Calculated properties

the reaction AlH(acac)* → Al(acac)* + H* on Ru(0001), acac: acetylacetonate
functional: harmonic transition-state theory on optB88-vdW//rev-vdW-DF2
remark: the same calculation in rev-vdW-DF2 missed its lab check on barriers
log10 of the forward rate constant in s⁻¹ (200 °C): 12.0
log10 of the forward rate constant in s⁻¹ (300 °C): 11.8
log10 of the forward rate constant in s⁻¹ (400 °C): 11.7
log10 of the backward rate constant in s⁻¹ (300 °C, per site at unit coverages): 13.1

the reaction CH3N(CH)CH2* + O* → CH3N(C)CH2* + OH* on Mo(110)
functional: harmonic transition-state theory on RPBE//rev-vdW-DF2
log10 of the forward rate constant in s⁻¹ (200 °C, per site at unit coverages): 1.4
log10 of the forward rate constant in s⁻¹ (300 °C, per site at unit coverages): 3.4
log10 of the forward rate constant in s⁻¹ (400 °C, per site at unit coverages): 4.8
log10 of the backward rate constant in s⁻¹ (300 °C, per site at unit coverages): 10.1